DFT results

WC predicts that ScCoGa5 (space group P4/mmm) (on the lattice of YCoGa5) has a D(E) averaged from about 0.2 eV below to about 0.2 eV above E$_{F}$ of 0.335 states/eV per atom.